Simulation summary

CuLaS2 (P21/c), (001) facet, terminated by half a plane of S over Cu, from the bulk band edges
functional: DFT-HSE06
electron affinity χ: 3.32 eV

MnCN2 (manganese carbodiimide) (R-3m), (10-14) facet, terminated by N over MnC, from the bulk band edges
functional: DFT-HSE06
electron affinity χ: 2.44 eV

ordered ZnTe0.8Se0.2 (P3m1), (11-20) facet, terminated by Zn5Te4Se over Zn5Te4Se, from the bulk band edges
functional: DFT-HSE06
electron affinity χ: 3.96 eV

Cu3GaIn2Se6 (C2), (001) facet, terminated by CuSe over Ga, from the bulk band edges
functional: DFT-HSE06
electron affinity χ: 4.66 eV

BeSe2Zn (Cm), (11-3) facet, terminated by ZnBeSe over Se, from the bulk band edges
functional: DFT-r2SCAN
electron affinity χ: 2.85 eV

Hf2Pt2InSb (I-42d), (101) surface, ending in HfSb over Pt, from the bulk band edges
functional: DFT-HSE06
electron affinity χ: 3.18 eV

HoCuS2 (Pnma), (100) surface, ending in CuS over Ho, from the bulk band edges
functional: DFT-r2SCAN
remark: 4f levels left out
electron affinity χ: 4.28 eV

Y6IrO12 (R-3), (0001) surface, ending in 3 O over 3 O and 3 Y, from the bulk band edges
functional: DFT-r2SCAN
electron affinity χ: 4.99 eV

C8H9CoNO6 (P-1), (010) facet, terminated by N over H, from the bulk band edges
functional: DFT-HSE06
electron affinity χ: 2.98 eV

Hg2GeSiP4 (I-4), (110) surface, ending in P over HgSi, from the bulk band edges
functional: DFT-HSE06
electron affinity χ: 4.07 eV

AgF5Si (C2/c), (11-1) facet, terminated by Ag over F, from the bulk band edges
functional: DFT-r2SCAN
electron affinity χ: 3.00 eV

KHC2O4 (potassium hydrogen oxalate) (P21/c), (010) facet, terminated by KO over O, from the bulk band edges
functional: r2SCAN+rVV10
electron affinity χ: 2.64 eV